Calculated properties

With r²SCAN+SOC, we obtain for Sn on the Al site in Zr3In2Al in P4/mmm, no. 123 (1 in 4) a mean density of states in a window of roughly ±0.4 eV centred on E_F of 0.601 states/eV per atom. Calculations on Li on the Au site in LaPdAuIn in R3m, no. 160 (1 in 8) with HSE06 hybrid DFT yield a mean density of states in a window of roughly ±0.4 eV centred on E_F of 0.498 states/eV per atom. With DFT (PBEsol), we obtain for LaScPd10Ge4 in C2/m a mean density of states in a window of roughly ±0.4 eV centred on E_F of 0.452 states/eV per atom and a ScPd5Ge2–LaPd5Ge2 mixing energy (Immm endmembers as reference) of 2.842 meV per atom. With r²SCAN+SOC, we obtain for a neutral Au antisite on the In site in PdAu3Cu2In3 in P-62m, no. 189 (27-atom cell) a mean density of states in a window of roughly ±0.4 eV centred on E_F of 0.321 states/eV per atom. With r²SCAN+rVV10, we obtain for Pb substituting for In in Y6In2O in Fm-3m (1 in 8) a mean density of states in a window of roughly ±0.4 eV centred on E_F of 0.906 states/eV per atom. With DFT (PBEsol), we obtain for Ni on the Cu site (3-fold site) in TiCu3O4 in Cm, no. 8 (1 in 9) a mean density of states in a window of roughly ±0.4 eV centred on E_F of 0.424 states/eV per atom, a DOS spin polarization near E_F of -5.03 %, a M_tot per cell of 1.781 μ_B and a highest spin moment of any atom of 1.354 μ_B. With HSE06 hybrid DFT, we obtain for Ir7Ga in Fm-3m, no. 225 a mean density of states in a window of roughly ±0.4 eV centred on E_F of 0.545 states/eV per atom. With r²SCAN+SOC, we obtain for Au8Cu7Mo in Fmmm, no. 69 (close pair) a mean density of states in a window of roughly ±0.4 eV centred on E_F of 0.375 states/eV per atom. Calculations on a neutral In antisite on the Au site in AuAg2In in P-3m1, no. 164 (36-atom cell) with HSE06 hybrid DFT (remark: doubtful) yield a mean density of states in a window of roughly ±0.4 eV centred on E_F of 0.280 states/eV per atom. Calculations on a neutral Ti vacancy in La5Ti2O12 in C2/m (38-atom cell) with HSE06 hybrid DFT yield a mean density of states in a window of roughly ±0.4 eV centred on E_F of 0.766 states/eV per atom. Calculations on Ga on the In site in MgPd3In3 in R-3m, no. 166 (1 in 12) with r²SCAN+SOC yield a mean density of states in a window of roughly ±0.4 eV centred on E_F of 0.381 states/eV per atom. With DFT (PBEsol), we obtain for a neutral Nb vacancy in Rb2NbCl6 in Fm-3m (36-atom cell) a mean density of states in a window of roughly ±0.4 eV centred on E_F of 0.524 states/eV per atom. With DFT (PBEsol), we obtain for a neutral As vacancy (site 1 of 2) in In5N2PAs2 in Cm, no. 8 (30-atom cell) a mean density of states in a window of roughly ±0.4 eV centred on E_F of 0.175 states/eV per atom. With r2SCAN meta-GGA, we obtain for a neutral Si-on-Ge antisite (site 1 of 4) in GeSiC in P1 (48-atom cell) a mean density of states in a window of roughly ±0.4 eV centred on E_F of 0.133 states/eV per atom. With r²SCAN+D3(BJ), we obtain for Zr2SnPt3Se6Te6 in Cm, no. 8 a mean density of states in a window of roughly ±0.4 eV centred on E_F of 0.217 states/eV per atom and a ZrPt2Se3Te3–ZrSn2Se3Te3 mixing energy (P3m1 endmembers as reference) of -17.61 meV per atom. Calculations on ordered Sn0.4375Ge0.125Si0.4375 in P2, no. 3 with r²SCAN+rVV10 yield a mean density of states in a window of roughly ±0.4 eV centred on E_F of 0.037 states/eV per atom. Calculations on Be on the Cu site in Pt2CuAl in P4/mmm, no. 123 (1 in 8) with SG4 yield a mean density of states in a window of roughly ±0.4 eV centred on E_F of 0.215 states/eV per atom. Calculations on Pb on the Sn site in Cu2SnTe3 in Cm, no. 8 (1 in 5) with DFT-LDA yield a mean density of states in a window of roughly ±0.4 eV centred on E_F of 0.261 states/eV per atom. Calculations on a neutral Ni antisite on the S site (4-fold site) in Ni4AuS8 in F-43m, no. 216 (26-atom cell) with HSEsol yield a mean density of states in a window of roughly ±0.4 eV centred on E_F of 0.330 states/eV per atom. Calculations on Al on the vanadium site in L10 VIr in P4/mmm, no. 123 (1 in 16) with SG4 yield a mean density of states in a window of roughly ±0.4 eV centred on E_F of 1.029 states/eV per atom. With BLYP, we obtain for a neutral Li interstitial in MgSn2HgTe4 in P2/m (32-atom cell) a mean density of states in a window of roughly ±0.4 eV centred on E_F of 0.250 states/eV per atom. With r²SCAN+rVV10, we obtain for IrCu2In3 in C2/m, no. 12 a mean density of states in a window of roughly ±0.4 eV centred on E_F of 0.296 states/eV per atom. With HSE06 hybrid DFT, we obtain for a neutral C-on-N antisite (site 2 of 3) in Ti4V2C3N3 in P3m1 (48-atom cell) (remark: doubtful: the cells may differ in a second way, such as a distortion that only some of them made, so their differences needn't come from the stated change) a mean density of states in a window of roughly ±0.4 eV centred on E_F of 0.316 states/eV per atom. With r²SCAN+rVV10, we obtain for Cu substituting for Co in Ti2Co2NiSi4 in P-3m1 (12.5% Cu) (remark: doubtful: the average over energy may be far from the value at the Fermi level itself, and can even change the other way) a mean density of states in a window of roughly ±0.4 eV centred on E_F of 0.425 states/eV per atom. Calculations on MnV5Co8Ga2 in Amm2, no. 38 with DFT (PBEsol) (remark: doubtful: it relaxed to a cell whose proportions differ from the given one's by over 8%) yield a mean density of states in a window of roughly ±0.4 eV centred on E_F of 0.948 states/eV per atom, a DOS spin polarization near E_F of 35.03 %, a highest spin moment of any atom of 2.871 μ_B and a Mn3Co4Ga–V3Co4Ga mixing energy (I4/mmm endmembers as reference) of -7.065 meV per atom. With DFT (PBEsol), we obtain for In on the Si site in A15 Mo3Si in Pm-3n, no. 223 (12.5% In) a mean density of states in a window of roughly ±0.4 eV centred on E_F of 0.491 states/eV per atom. Calculations on Sb7As in Fmm2, no. 42 with revTPSS (remark: doubtful) yield a mean density of states in a window of roughly ±0.4 eV centred on E_F of 0.185 states/eV per atom. With GAM, we obtain for Al on the As site (site 1 of 2) in La5As4S in Fmmm, no. 69 (1 in 12) a mean density of states in a window of roughly ±0.4 eV centred on E_F of 0.798 states/eV per atom. Calculations on Rh3S8 in R-3, no. 148 with r²SCAN+rVV10 yield a mean density of states in a window of roughly ±0.4 eV centred on E_F of 0.338 states/eV per atom. Calculations on ordered YIn0.2Al0.8 in P4/mmm, no. 123 with HSE06 hybrid DFT yield a mean density of states in a window of roughly ±0.4 eV centred on E_F of 0.343 states/eV per atom. Calculations on TiNbCo6 in Fm-3m, no. 225 with DFT (PBEsol) yield a mean density of states in a window of roughly ±0.4 eV centred on E_F of 1.244 states/eV per atom. Calculations on Sn on the Ga site (site 4 of 4) in ordered Ga0.7Al0.3 in P-1, no. 2 (1 in 28) with DFT (PBEsol) (remark: doubtful: the cells may differ in a second way, such as a distortion that only some of them made, so their differences needn't come from the stated change) yield a mean density of states in a window of roughly ±0.4 eV centred on E_F of 0.366 states/eV per atom.